We ran r2SCAN on Mg2Cd3S3Se2 in R3m, #160 and found that its harmonic average of the effective mass of holes over crystal directions is 0.439 m_0. When Na2BaSnBr6 in R3, #146 is calculated with r2SCAN (remark: doubtful), the harmonic average of the effective mass of holes over crystal directions is 2.913 m_0. We ran r2SCAN+D3(BJ)+SOC on Cu2CdSnSeS3 in Cm, #8 (remark: doubtful: the gap is so narrow that the bands may be inverted) and found that its harmonic average of the effective mass of holes over crystal directions is 0.188 m_0. When Na2Be2PAs in P-6m2 is calculated with LDA+SOC, the harmonic average of the effective mass of holes over crystal directions is 0.343 m_0.